First-principles data

Li3FeN2 in C2/c, Cu substituting for Li (next to 2 Fe, 4 Li and 4 N), 1 in 12; GGA-PBEsol (remark: doubtful: it includes the strain energy of another functional's geometry); substitution energy E_sub: 1.87 eV
rhombohedral NaTiAsCl in R3m; DFT-LDA; atomic volume: 18.8 Å3/atom
diamond cubic Si in Fd-3m, (111) surface, 9.5 Å film, hydrogen-capped; HSE06@PBE; valence band maximum below the vacuum level: 5.17 eV
rhombohedral Ag₂ClBr in R-3m, V_{Cl}⁰ defect, under -1.5% of biaxial strain in the (0001) plane ({111} on the underlying cubic axes), 28-atom cell; GGA-PBE; average outward relaxation of the first-neighbor shell around the defect: 0.309 angstrom; maximum host-atom displacement: 0.373 angstrom
alpha-SnO, Snᵢ⁰ defect, 32-atom cell, O-rich; SevenNet-l3i5 (machine-learned potential) (remark: doubtful: it includes the strain energy of another functional's geometry); formation enthalpy: 5.97 eV
cubic CdS(110) in F-43m, 10.4 Å film; GGA-PBEsol; average nearest-neighbor distance ⟨dNN⟩: 2.484 angstrom; film thickness (nucleus to nucleus): 8.570 angstrom; shortest interatomic distance: 2.450 angstrom
SnC in P63mc, neutral C vacancy (site 1 of 2), 32-atom cell, Sn-rich; GGA-PBEsol; formation enthalpy: 1.91 eV
hexagonal SnMoS₄ in P-6m2, V_{Mo}⁰ defect, 24-atom cell; rev-vdW-DF2 (remark: doubtful: the moment doesn't fit the electron count, so bands are partly filled on this k-mesh); cell spin magnetic moment: 1.792 μ_B; largest local magnetic moment (spin contribution): 0.208 μ_B
trigonal LaYO₃ in P3m1, Ca_{Y} defect, 25% Ca; GGA-PBE; cell spin magnetic moment: 1 μ_B; largest local magnetic moment (spin contribution): 0.084 μ_B
β-Ga₂O₃(100), 6.1 Å film; GGA-PBE; surface energy per unit area: 0.42 J/m²
Bi2O2Se in I4/mmm, Pb substituting for Bi, 5.56% Pb; GGA-PBE; calculated maximum gap around the Fermi energy: 0.684 eV; calculated occupied-unoccupied gap: 0.000 eV
In3GaSe4 in P3m1, Pb substituting for In (site 1 of 3), 16.7% Pb; PBE+D3(BJ); lattice parameter a: 3.963 angstrom; cell parameter along the c axis: 16.46 angstrom; mean dopant–neighbour distance over the 4 closest atoms: 2.952 angstrom; relative change in volume per atom: -0.922 %
L12 TiNi3 in Pm-3m, (111) surface, 4.1 Å film; GGA-PBEsol; surface energy per unit area: 2.41 J/m²
trigonal Pt₄TeS₃Se₄ in P3, V_{Se}⁰ defect (site 2 of 2), 36-atom cell, from the pure elements; rev-vdW-DF2 (remark: doubtful: it includes the strain energy of another functional's geometry); formation enthalpy: 1.43 eV
orthorhombic Fe₂CoNi in Pmmm, Ru_{Co} defect, 25% Ru; GGA-PBEsol; lattice parameter a: 2.474 angstrom; cell length b: 3.513 angstrom; cell parameter along the c axis: 4.958 angstrom; mean dopant–neighbour distance over the 12 closest atoms: 2.497 angstrom; relative change in volume per atom: 0.041 %
orthorhombic MnFe₂NiB₂ in Fmm2, Co_{Mn} defect, 1 in 6; GGA-PBEsol; substitution energy E_sub: 0.30 eV
orthorhombic Hf₂ZrAl in Pmm2; GGA-PBEsol; electronic DOS in a window of about ±0.4 eV centered on the Fermi energy: 0.922 states/eV per atom
Cd4HgTe5 in Imm2; GGA-PBE; average electron effective mass: 0.04 m0
zinc-blende CuCl in F-43m, (110) surface, 5.6 Å film; GGA-PBEsol; average nearest-neighbor distance ⟨dNN⟩: 2.243 angstrom; film thickness (nucleus to nucleus): 4.269 angstrom; shortest interatomic distance: 2.222 angstrom
trigonal ZnSiP₂ in P3m1; GGA-PBEsol; atomic volume: 18.9 Å3/atom
PaC2 in I4/mmm, (001) surface, 15.2 Å film; MACE-MPA-0 (machine-learned potential); surface energy per unit area: 1.87 J/m²
MoNiSi, (110)-oriented slab, about 10 Å thick (on the ordered crystal's own axes), with Cr for the outermost Mo; GGA-PBE; E_vac − EF: 4.53 eV
6H-ZnS in P63mc, (10-10) surface, 7.8 Å film; DFT-LDA; electron affinity (EA): 4.58 eV; vs lab value: ZnS (zincblende, F-43m): electron affinity 3.9 eV
alpha-LiGaO₂; HSE06@PBE; calculated direct band gap: 5.919 eV; vs lab value: LiGaO2 (orthorhombic, Pna21): band gap 5.6 eV